DFT results

Within DFT (PBEsol), CoPtAl6 (P-6m2) is found to have a density of states within about 0.2 eV of the Fermi level of 0.356 states/eV per atom.
Sc8BiSbTe6 (Fmm2) (+2% strain applied along the [010] axis) was studied in r²SCAN+SOC, where its density of states within about 0.4 eV of the Fermi level equals 0.639 states/eV per atom.
Y3Cu3AlIn2 (Ama2) was studied in BEEF-vdW, where its calculated band gap equals 0.00 eV.
Within MACE-MPA-0 (machine-learned potential), ZrTiTa2Hf4Ge4 (Pmm2) is found to have a volume of 18.5 Å³ per atom.
Pt2Au (Fd-3m) (on the lattice of Pt2Cu) was studied in SCAN+rVV10, where its density of states within about 0.2 eV of the Fermi level equals 0.494 states/eV per atom.
Within PET-OMAD-S (machine-learned potential), HgZn3Se3Te (Imm2) (remark: without LO-TO splitting) is found to have a highest zone-center phonon of 212 cm⁻¹.
Within SevenNet-l3i5 (machine-learned potential), RbMg4Bi3 (P4/mmm) is found to have a volume of 33.7 Å³ per atom.
SrIrAlO6 (P-31c) was studied in AM05, where its calculated band gap equals 0.00 eV.